Simulation summary

SevenNet-0 (machine-learned potential) gives CsNO3 in R3m a wavenumber of the lowest-lying optical phonon at the Brillouin zone centre (negative if imaginary) of 77.29 1/cm.